{"compound": "Mo(NH)(CO)* → MoN(CO)* + H* on the Mo/N-terminated β-Mo2N(001) surface", "method": "RPBE//rev-vdW-DF2", "remark": "this method puts whole depositions too far uphill", "surface reaction energy ΔE, each adsorbate in its own cell [eV]": -0.03}
{"compound": "gaseous SnMe3(dmae)", "system": "name: (2-dimethylaminoethoxo)trimethyltin", "method": "B2GP-PLYP-D3(BJ)//ωB97X-D3(BJ)", "remark": "not checked against measurements; the ion is at best metastable; a dipole-bound anion wouldn't show in this basis", "adiabatic electron affinity [eV]": -0.47}
{"compound": "gas-phase dissociative electron attachment e⁻ + P(vinyl)2 → P(vinyl)⁻ (rearranged) + C2H3", "method": "B2GP-PLYP-D3(BJ)//ωB97X-D3(BJ)", "remark": "not checked against measurements", "thermochemical threshold E_th(0 K) [eV]": 2.41}
{"compound": "LuB2C", "space_group": "Pbam, orthorhombic", "system": "r²SCAN meta-GGA geometry, axes labelled b, a, c from longest to shortest", "method": "LAK", "average Fermi velocity [×10⁵ m/s]": 6.73}
{"compound": "monoclinic ZrO2", "space_group": "P21/c", "system": "Si on Zr's site next to Ti on Zr's site, charge 0, C1 symmetry, local vibrational mode: the 2nd highest of 3, mainly a stretch of O-Si", "method": "HSE06 at r2SCAN's lattice", "remark": "its lab check passed, but had no case like this; the structure may be metastable in r2SCAN", "vibrational frequency in the harmonic approximation [cm-1]": 888}
{"compound": "Ta3B4", "space_group": "Immm", "system": "r2SCAN structure, axes a < b < c", "method": "HSE06 + Boltzmann transport with a constant relaxation time", "remark": "the same calculation in r2SCAN missed its lab check on Hall coefficients for a constant mean free path; a component's sign depends on the scattering that is assumed", "normal Hall coefficient at 295 K (low field along a, negative for n-type conduction) [×10⁻¹⁰ m³/C]": -3.18, "ordinary Hall effect (OHE) coefficient in a weak b-axis magnetic field at 295 K (negative for electrons) [×10⁻¹⁰ m³/C]": -0.182, "ordinary Hall coefficient R_0 in the low-field limit (T = 295 K, H ∥ c, negative for electrons) [×10⁻¹⁰ m³/C]": -1.70, "ordinary Hall effect (OHE) coefficient averaged over orientations at 295 K (weak field, negative for electrons) [×10⁻¹⁰ m³/C]": -1.69}
{"compound": "NiCp2 adsorbed on a free monolayer of MoS2", "system": "adsorbed without dissociation, 0.72/nm²", "method": "ωB97M-V//r2SCAN+rVV10", "remark": "not checked against measurements", "energy of adsorption, negative when adsorption is favorable [eV]": -0.61}
{"compound": "α-Al2O3", "system": "substitutional F on the O site (F_O), charge state +1, free-carrier scattering neglected, defect concentration 1 × 10²⁰ cm⁻³, directionally averaged", "method": "PBEsol (partly with r2SCAN force constants) + T-matrix and Boltzmann transport", "remark": "the same calculation in r2SCAN missed its lab check on dopants that give free carriers; the defect's scattering is probably a little low", "κ_ph at 300 K for a 20 nm phonon-boundary scattering length [W/(m·K)]": 11.9, "κ_ph at 300 K for a 100 nm phonon-boundary scattering length [W/(m·K)]": 19.7, "κ_ph at 300 K for a 1000 nm phonon-boundary scattering length [W/(m·K)]": 29.0}
{"compound": "zincblende GaSb", "system": "Cl interstitial (Cl_i)", "method": "HSE", "remark": "an unsure finite-size correction; a lower state may be missing; not converged with the cell's size; spin-orbit coupling matters here, and is left out; this method missed its lab check", "E(1+/1-) - E_VBM [eV]": 0.44, "E_CBM - E(1+/1-) [eV]": 0.44}
{"compound": "gas-phase dissociative ionization e⁻ + AlH(OSiMe3) → AlH⁺ + OSiMe3 + 2 e⁻", "method": "ωB97M-V//ωB97X-D3(BJ)", "remark": "not checked against measurements", "thermochemical threshold E_th(0 K) [eV]": 12.31}
{"compound": "amorphous InGaZnO4 of low density (5.24 g/cm³)", "system": "O atom (neighbours Ga at 1.89 Å (which has 4 O), In at 2.25 Å (5 O), In at 2.29 Å (5 O), In at 2.36 Å (5 O); 2.66 Å from the defect) at an O vacancy (charge +2; the missing O was bonded to 1 In, 1 Ga and 1 Zn; nearest metals In at 2.2 Å, Zn at 2.7 Å, Ga at 2.8 Å, Zn at 3.0 Å and Zn at 3.2 Å)", "method": "LAK on r2SCAN geometries", "remark": "such values missed their lab check; a learned potential made the glass", "C_Q (e²qQ/h) of ¹⁷O [MHz]": -4.24, "quadrupolar asymmetry parameter η_Q": 0.77}
{"compound": "Zr3Cu4Si2", "space_group": "P-62m, hexagonal", "system": "r2SCAN-optimized geometry", "method": "LAK", "ballistic conductance per unit area across the (0001) plane [×10¹⁵ S/m²]": 0.246, "ballistic conductance per unit area across the (10-10) plane [×10¹⁵ S/m²]": 0.235, "ballistic conductance per unit area across the (11-20) plane [×10¹⁵ S/m²]": 0.230, "ballistic conductance per unit area across the (10-11) plane [×10¹⁵ S/m²]": 0.256}
{"compound": "amorphous SiO2 with a methylated surface, used as a model of SiOCH, having 2.8 Si-CH3 and 1.4 OH per square nanometer", "system": "reaction O-[C3H9Si]* + Ta(NMe2)5 → O-Ta(NMe2)4* + [C3H9Si]NMe2 (Ta(NMe2)5 = pentakis(dimethylamido)tantalum) at a full inhibitor layer of (dimethylamino)trimethylsilane (bound by SiMe3(NMe2) + H* → SiC3H9* + C2H7N; 0.7 per nm²), slab cell with a surface area of 1.45 nm²", "method": "r2SCAN+rVV10", "remark": "not checked against measurements; one patch of a glass that a learned potential made; the slab may have a lower form", "reaction energy from the separated reactants to the adsorbed products [eV]": -0.59}
{"compound": "Ru", "space_group": "P63/mmc", "system": "free-standing 1.07 nm thick (0001) film, 5 atomic layers, 300 K, current along [11-20]", "method": "r²SCAN", "remark": "not checked against measurements", "Sharvin conductance per width G_Sh/W at a Fermi-level offset of -0.2 eV [G₀/nm]": 22.3, "Sharvin conductance per width G_Sh/W at a Fermi-level offset of -0.1 eV [G₀/nm]": 23.5, "Sharvin conductance per width G_Sh/W at a Fermi-level offset of +0.1 eV [G₀/nm]": 25.3, "Sharvin conductance per width G_Sh/W at a Fermi-level offset of +0.2 eV [G₀/nm]": 25.0}
{"compound": "AlCl3 adsorbed on the Rh (211) facet", "method": "detailed balance with unit sticking on r2SCAN+rVV10//rev-vdW-DF2", "remark": "the same calculation in rev-vdW-DF2 missed its lab check on binding energies; some starts fell apart, so it may be short-lived; the slab's lower magnetic state isn't used", "log10 k_des(200 °C) in s⁻¹": -20.4, "log10 k_des(300 °C) in s⁻¹": -14.0, "log10 k_des(400 °C) in s⁻¹": -9.6}
{"compound": "amorphous indium gallium zinc oxide with an atomic ratio of In:Ga:Zn = 5:1:3", "system": "In atom (bonded to 5 O; to 6 O without the defect; 2.36 Å from the defect) at an O vacancy holding two H (charge 0; as two H on metals; the missing O was bonded to 3 In and 1 Ga; nearest metals Ga at 1.9 Å, In at 2.3 Å, In at 2.3 Å, In at 2.4 Å and In at 3.5 Å)", "method": "r²SCAN", "remark": "such values missed their lab check, which had only other elements; a learned potential made the glass", "¹¹⁵In NQCC (C_Q) [MHz]": 157, "quadrupolar asymmetry parameter η_Q": 0.27}
{"compound": "polar orthorhombic (Pca2_1) ZrO2, Al on 3.12% of cation sites, Ga on 3.12% of cation sites, compensating O vacancies on 1.56% of O sites", "system": "zero pressure, one Zr30AlGaO63 SQS", "method": "r2SCAN+rVV10", "mean atomic charge of Al from Bader analysis [e]": 2.59, "mean atomic charge of Zr from Bader analysis [e]": 2.69, "mean atomic charge of Ga from Bader analysis [e]": 2.02, "mean atomic charge of O from Bader analysis [e]": -1.35}
{"compound": "CH3C(CH2)CH3* + O* → CH3C(CH2)CH2* + OH* on Mo(111)", "method": "RPBE//rev-vdW-DF2", "ΔE‡ from the separately adsorbed reactants [eV]": 0.63}
{"compound": "the aqueous reaction H2O + Si2H6 → SiH3(OH) + SiH4", "system": "undissociated molecules at 1 mol/L in pure water, no explicit solvent", "method": "ωB97M-V/SMD//B3LYP-D4", "remark": "checked against only a few measurements", "reaction free energy at 25 °C [kJ/mol]": -83.8, "electronic energy of reaction [kJ/mol]": -70.2}
{"compound": "Pt(111) at zero adsorbate coverage", "system": "etch step CH3Cl(g) → CH3 (on 1 Pt) + Cl (on 3 Pt) (CH3Cl breaking its C-Cl bond), A = 1.07 nm² per surface cell", "method": "r2SCAN+rVV10", "remark": "its electronic state is in doubt", "ZPVE correction to the activation barrier from the adsorbed state [eV]": -0.08, "zero-point energy correction to the transition-state energy, relative to the separated reactants [eV]": -0.06, "ΔZPE_ads (before reaction) [eV]": 0.02, "zero-point correction to ΔE_r, infinitely separated reactants to product [eV]": -0.02}
{"compound": "bare (110) face of tungsten", "system": "bis(ethylcyclopentadienyl)ruthenium adsorbed on a full inhibitor layer of (dimethylamino)trimethylsilane (bound by SiMe3(NMe2) → SiC5H14N* + ½ H2; 2.0 per nm²), less one molecule per cell,, 1.48 nm² surface unit cell, gas-phase pressure of 10 Pa", "method": "transition-state theory on rev-vdW-DF2//r2SCAN+rVV10", "remark": "not checked against measurements; with estimated vibrations", "common logarithm of the fraction of sites occupied by the intact molecule at equilibrium at 250 °C, disregarding reactions": -1.0}
{"compound": "(0 1 1)-oriented Rh2Si surface", "space_group": "Pnma, orthorhombic", "system": "outer planes as cut: Rh2/Si2/Si2/Rh2 at depths of 0.0/0.1/1.1/1.3 Å, axes: 5.5 × 3.9 × 7.4 Å", "method": "r2SCAN+rVV10//rev-vdW-DF2", "remark": "not checked against measurements", "specific surface energy (at mid-range chemical potentials) [J/m2]": 2.50}
{"compound": "gaseous Si(NH3)", "system": "name: amminesilicon", "method": "ωB97M-V//ωB97X-D3(BJ)", "remark": "the singlet is spin-contaminated, so the true gap is probably about twice this", "singlet–triplet electronic energy gap (E_S − E_T) [eV]": 0.33}
{"compound": "sphalerite-type CdTe", "system": "substitutional Cu on the Cd site (Cu_Cd)", "experiment": "CdTe (F-43m): defect level above the valence band = 146 meV, or 0.146 eV (for Cu, acceptor on Cd site, 1s3/2 ground state), defect level above the valence band = 147 meV (for Cu, substitutional acceptor, photoluminescence)", "method": "HSE", "remark": "spin-orbit coupling matters here, and is left out; less sure for a partly filled d or f shell; this method missed its lab check", "E(0/1-) - E_VBM [eV]": 0.25, "E_CBM - E(0/1-) [eV]": 1.33}
{"compound": "amorphous indium gallium zinc oxide with an atomic ratio of In:Ga:Zn = 5:1:6", "system": "In atom (neighbours O at 2.06, 2.12, 2.15, 2.17, 2.17 and 2.27 Å; nearest metal In at 3.11 Å; 3.91 Å from the defect) at an O vacancy (charge +1; the missing O was bonded to 1 In and 3 Zn; nearest metals Zn at 1.8 Å, In at 2.0 Å, Zn at 2.5 Å, Zn at 2.8 Å and Zn at 3.7 Å)", "method": "r²SCAN", "remark": "not checked against measurements; a learned potential made the glass; it may ionize in a larger cell; this method's Ga and In couplings were 30 to 70% too small in two measured radicals; the isotropic part lacks core polarization; this form is never the stable one in HSE06", "isotropic part of the ¹¹⁵In hyperfine tensor [MHz]": 41.9, "weakest principal hyperfine coupling to the indium-115 nucleus [MHz]": 39.9, "intermediate-magnitude principal value of the ¹¹⁵In hyperfine tensor [MHz]": 40.5, "largest-magnitude principal value of the ¹¹⁵In hyperfine tensor [MHz]": 45.3}
{"compound": "amorphous indium gallium zinc oxide (In:Ga:Zn = 3:1:1 in atomic ratio) with interstitial hydrogen", "system": "charge +1, hydroxyl configuration, O coordinated to Zn at 1.98 Å and In at 2.10 Å, second-nearest O to H at 2.11 Å", "method": "r²SCAN", "remark": "a learned potential made the glass; this method's wavenumbers just missed their lab check", "harmonic O–H stretch wavenumber [cm-1]": 3616, "r(O–H) [Å]": 0.973, "net charge on H by Bader partitioning [e]": 0.60}
{"compound": "Ta in place of one Si atom 2.7 Å below the Si-terminated hexagonal MoSi2(10-11) surface", "method": "RPBE on rescaled rev-vdW-DF2 geometries", "remark": "the same calculation in rev-vdW-DF2 missed its lab check on pure metals", "substitution energy E_sub (Ta on the Si site, elemental solid reference states) [eV]": 1.26, "energy of the impurity at this site relative to the same kind of site 4.5 Å deep (negative means more stable here) [eV]": -0.44}
{"compound": "elementary reaction *Al(Me-amd)(CH3)2 → *Al(Me-amd)(CH3) + *CH3 on IrAl(110) (Al/Ir termination)", "system": "Me-amd: N,N'-dimethylacetamidinate", "method": "harmonic transition-state theory on optB88-vdW//rev-vdW-DF2", "remark": "the same calculation in rev-vdW-DF2 missed its lab check on barriers; the barrier may be too low, as DFT didn't follow the whole path", "log10 of the forward rate constant in s⁻¹ at 200 °C": 7.6, "log10 of the forward rate constant in s⁻¹ at 300 °C": 8.4, "log10 of the forward rate constant in s⁻¹ at 400 °C": 9.0, "base-10 logarithm of the per-site reverse rate constant in s⁻¹ at 300 °C and unit coverages": 2.3, "reactive sticking coefficient at 300 °C (log10)": 0.0}
{"compound": "an isolated pair of neutral Tc and Hg atoms", "system": "lowest electronic state found, positive if the Hg end is positive", "method": "scalar-relativistic r2SCAN", "electric dipole moment at an internuclear distance of 2.6 Å [D]": -0.17}
{"compound": "wurtzite ZnO", "space_group": "P63mc", "system": "N on O's site next to a vacancy of O, charge 0, spin 1/2, about Cs symmetry, nucleus: Zn with 3 O at 1.94 to 1.95 Å, with the most spin, mean of 2 alike", "method": "HSE", "remark": "this charge is never the stable one; the isotropic part lacks core polarization", "smallest-magnitude principal value of the ⁶⁷Zn hyperfine tensor [MHz]": 99.4, "⁶⁷Zn HFC tensor eigenvalue of intermediate magnitude [MHz]": 99.6, "⁶⁷Zn A-tensor principal value (largest by magnitude) [MHz]": 119}
{"compound": "gas-phase ion-pair formation e⁻ + SnMe(vinyl) → SnMe⁺ + C2H3⁻ + e⁻", "method": "B2GP-PLYP-D3(BJ)//ωB97X-D3(BJ)", "remark": "not checked against measurements", "thermochemical threshold E_th(0 K) [eV]": 8.94}
{"compound": "initially bare Cu(110), after adsorbing 16.7 F per nm²", "system": "0.72 nm² cell", "method": "r2SCAN+rVV10", "remark": "a rebuilt layer, which a real surface needn't reach", "broken back-bond count per simulation cell": 19}